First-principles data

Task: estimate the r2SCAN+rVV10 on rev-vdW-DF2 geometries result for an ordered monolayer of the carboxylic acid C3H6O2 (R-COOH → RCOO* + ½ H2, R = ethyl) on bare (100) surface of TiN (coverage 3.74 molecules nm⁻², 1 per surface cell) (remark: this kind of calculation missed its lab check; such changes were mostly too negative).
Answer: change in work function on coating 0.18 eV

Q: What does r2SCAN+rVV10 on rev-vdW-DF2 geometries give for an ordered monolayer of the alkyne C14H26 (Si-H* + R-C≡CH → Si-CH=CHR*, R = dodecyl) on H-passivated Si(111) surface with one H per top-layer Si (coverage 3.91 molecules nm⁻², 2 per surface cell) (remark: this kind of calculation missed its lab check; such changes were mostly too negative)?
A: The change in work function on coating (the step in the vacuum level, with no band bending) is -0.99 eV.

Task: estimate the optB88-vdW on rev-vdW-DF2 geometries result for an ordered monolayer of the thiol C8H18S (R-SH → RS* + ½ H2, R = octyl) on bare Co(0001) (3.81 molecules per nm², 1 per cell) (remark: this kind of calculation missed its lab check; such changes were mostly too negative; noisy by about 0.05 eV).
Answer: change in work function on coating -1.86 eV

Task: estimate the optB88-vdW on rev-vdW-DF2 geometries result for an ordered monolayer of the sulfonic acid C10H5F17O3S (R-SO3H → RSO3* + H*, R = 1H,1H,2H,2H-perfluorodecyl, H* on a surface anion) on clean (0001) facet of α-phase Al₂O₃ (coverage 2.04 molecules nm⁻², 2 per surface cell) (remark: this kind of calculation missed its lab check; such changes were mostly too negative; a surface atom has sunk, which raises the work function, and another form may be as low).
Answer: change in work function on coating (the step in the vacuum level, with no band bending) 0.74 eV

Q: What does optB88-vdW on rev-vdW-DF2 geometries give for an ordered monolayer of the thiol C4H10S (R-SH → RS* + H*, R = butyl, H* on a surface anion) on clean (1̄11) surface of monoclinic HfO₂ (coverage 2.29 molecules nm⁻², 1 per surface cell) (remark: this kind of calculation missed its lab check; such changes were mostly too negative)?
A: The change in work function on coating (the step in the vacuum level, with no band bending) is -0.78 eV.

Task: estimate the BEEF-vdW on rev-vdW-DF2 geometries result for an ordered monolayer of the phosphonic acid C12H11O3P (R-PO(OH)2 → RPO3H* + ½ H2, R = biphenyl-4-yl) on bare Ru(0001) (3.97 molecules per nm², 2 per cell) (remark: this kind of calculation missed its lab check; such changes were mostly too negative).
Answer: change in work function on coating -2.49 eV

Q: What does rev-vdW-DF2 give for an ordered monolayer of the carboxylic acid C12H22O2 (R-COOH → RCOO* + H*, R = undec-10-enyl, H* on a surface anion) on bare (111) surface of Cu₂O (coverage 3.23 molecules nm⁻², 1 per surface cell) (remark: this kind of calculation missed its lab check; such changes were mostly too negative; a non-stoichiometric surface may be more stable; protons moved, so the layer isn't quite the equation's product; includes a rearrangement of the surface)?
A: The change in work function on coating (the step in the vacuum level, with no band bending) is -1.10 eV.

Task: estimate the optB88-vdW on rev-vdW-DF2 geometries result for an ordered monolayer of the thiol C12H23F3S (R-SH → RS* + ½ H2, R = 12,12,12-trifluorododecyl) on adsorbate-free W(110) surface (coverage 4.72 molecules nm⁻², 1 per surface cell) (remark: this kind of calculation missed its lab check; such changes were mostly too negative; noisy by about 0.05 eV).
Answer: change in work function on coating -0.75 eV

Task: estimate the r2SCAN+rVV10 on rev-vdW-DF2 geometries result for an ordered monolayer of the thiol C11H22S (R-SH → RS* + H*, R = undec-10-enyl, H* on a surface anion) on clean (001) surface of monoclinic WO₃ (coverage 1.84 molecules nm⁻², 1 per surface cell) (remark: this kind of calculation missed its lab check; such changes were mostly too negative; protons moved, so the layer isn't quite the equation's product).
Answer: change in work function on coating (the step in the vacuum level, with no band bending) -1.16 eV

Task: estimate the rev-vdW-DF2 result for an ordered monolayer of the alkyne C8H6 (R-C≡CH → RCC* + ½ H2, R = phenyl) on bare Cu(111) (3.64 molecules per nm², 1 per cell) (remark: this kind of calculation missed its lab check; such changes were mostly too negative).
Answer: change in work function on coating -1.57 eV

Q: What does r2SCAN+rVV10 on rev-vdW-DF2 geometries give for an ordered monolayer of the aminosilane C16H37NSi (O-H* + R-SiMe2(NMe2) → O-SiMe2R* + HNMe2, R = dodecyl) on OH-terminated α-quartz SiO₂(0001) with 9.7 geminal OH groups per nm² (coverage 2.44 molecules nm⁻², 2 per surface cell) (remark: this kind of calculation missed its lab check; such changes were mostly too negative)?
A: The change in work function on coating (the step in the vacuum level, with no band bending) is -0.97 eV.

Q: What does optB88-vdW on rev-vdW-DF2 geometries give for an ordered monolayer of the thiol C8H18S (R-SH → RS* + H*, R = octyl, H* on a surface anion) on bare (101) surface of anatase TiO₂ (coverage 3.45 molecules nm⁻², 2 per surface cell) (remark: this kind of calculation missed its lab check; such changes were mostly too negative; protons moved, so the layer isn't quite the equation's product)?
A: The change in work function on coating (the step in the vacuum level, with no band bending) is -1.55 eV.

Q: What does rev-vdW-DF2 give for an ordered monolayer of the thiol C18H38S (R-SH → RS* + ½ H2, R = octadecyl) on adsorbate-free Mo(110) surface (coverage 3.58 molecules nm⁻², 1 per surface cell) (remark: this kind of calculation missed its lab check; such changes were mostly too negative)?
A: The change in work function on coating is -1.62 eV.

Q: What does BEEF-vdW on rev-vdW-DF2 geometries give for an ordered monolayer of the thiol C12H26S (R-SH → RS* + ½ H2, R = dodecyl) on adsorbate-free Ta(110) surface (coverage 5.21 molecules nm⁻², 2 per surface cell) (remark: this kind of calculation missed its lab check; such changes were mostly too negative)?
A: The change in work function on coating is -2.31 eV.

Task: estimate the BEEF-vdW on rev-vdW-DF2 geometries result for an ordered monolayer of the thiol C6H6S (R-SH → RS* + ½ H2, R = phenyl) on adsorbate-free Pt(111) surface (coverage 3.75 molecules nm⁻², 1 per surface cell) (remark: this kind of calculation missed its lab check; such changes were mostly too negative).
Answer: change in work function on coating -1.80 eV

Q: What does r2SCAN+rVV10 on rev-vdW-DF2 geometries give for an ordered monolayer of the phosphonic acid C12H27O3P (R-PO(OH)2 → RPO3H* + ½ H2, R = dodecyl) on adsorbate-free Au(111) surface (coverage 3.92 molecules nm⁻², 2 per surface cell) (remark: this kind of calculation missed its lab check; such changes were mostly too negative; without the herringbone reconstruction)?
A: The change in work function on coating is -0.97 eV.